At the r2SCAN level, HfAu3 (Pmmn) shows a density of 17.78 g/cm³, an energy above competing phases of -11 meV/atom, a cohesive energy of 4.66 eV/atom and a states at Fermi level of 0.41 per eV per atom. According to r2SCAN+rVV10, Zn8TeSe7 (F-43m) has an elongation of the equilibrium shape of 1, a flatness of the equilibrium shape of 1, a share of the equilibrium shape on its main form of face of 98 %, a mean surface energy of the equilibrium shape of 0.52 J/m², a formation energy of a 5 nm particle of -0.679 eV per atom and a sphericity of the equilibrium shape of 0.91. At the r2SCAN level, a (110)-oriented surface of HoCoC (P4_2/mmc) shows a work function of 3.52 eV. At the r2SCAN level, a (100)-oriented surface of Ti3VMo (P2_1/m) shows a work function of 3.48 eV. At the r2SCAN+rVV10 level, Cd2Sn2BiP3 (C2) shows an energy of formation of -0.07 eV/atom. At the G0W0@r2SCAN level, zinc-blende aluminium arsenide (start: r²SCAN, carriers: holes) shows a hole mass by G0W0, in the lightest direction of 0.58 mₑ, a hole mass by G0W0, in the heaviest direction of 0.58 mₑ, an assured density-of-states mass of the holes by G0W0 of 0.99 mₑ, a complexity factor of the holes by G0W0 of 2.2 and an assured complexity factor of the holes by G0W0 of 2.2. At the r2SCAN+rVV10 level, rock-salt scandium(III) nitride (Fm-3m) shows an elongation of the equilibrium shape of 1, a flatness of the equilibrium shape of 1, a share of the equilibrium shape on its main form of face of 100 %, a mean surface energy of the equilibrium shape of 1.594 J/m², a formation energy of a 5 nm particle of -2.089 eV per atom and a sphericity of the equilibrium shape of 0.81. According to the study of doping limits (r2SCAN+rVV10, against HSE06's band edges), Zn2GeTe4 (I-4) has a p-type doping limit above the valence-band top of 0.03 eV and a n-type doping limit below the conduction-band bottom of -0.017 eV.